DFT (r2SCAN) gives TlBa$_4$Cu$_3$O$_8$ (P4/mnc) a largest atomic moment of 0.41 μB, a magnetisation of 0.00 T and a lead of parallel spins over the best other order of -43 meV per magnetic atom.